Calculated properties

When La5 Mo4 O16 (space group P1) is calculated with r²SCAN+U and PBEsol+U (remark: signs depend on the cell's orientation), the piezoelectric strain coefficient (d21) is -0.2 pC/N, the piezoelectric strain coefficient (d22) is 1.0 pC/N, the piezoelectric strain coefficient (d23) is -0.7 pC/N, the piezoelectric strain coefficient (d24) is -4.0 pC/N, the piezoelectric strain coefficient (d25) is 2.4 pC/N and the piezoelectric strain coefficient (d26) is 0.6 pC/N. We ran PBEsol+U on Mg1 Mn1 O12 P3 Ti1 (space group Cc) (remark: signs depend on the cell's orientation) and found that its piezoelectric strain coefficient (d11) is -0.6 pC/N, its piezoelectric strain coefficient (d12) is -0.7 pC/N, its piezoelectric strain coefficient (d13) is -0.1 pC/N, its piezoelectric strain coefficient (d15) is 3.7 pC/N, its piezoelectric strain coefficient (d24) is 2.2 pC/N and its piezoelectric strain coefficient (d26) is -2.9 pC/N. We ran r²SCAN on AlN (space group F-43m) (remark: signs depend on the cell's orientation) and found that its piezoelectric strain coefficient (d14) is 2.6 pC/N. We ran r²SCAN+rVV10 and r²SCAN on 3R-MoS2 (space group R3m) (remark: signs depend on the cell's orientation) and found that its piezoelectric strain coefficient (d15) is 0.3 pC/N, its piezoelectric strain coefficient (d22) is -3.1 pC/N, its piezoelectric strain coefficient (d31) is -0.1 pC/N and its piezoelectric strain coefficient (d33) is 2.0 pC/N.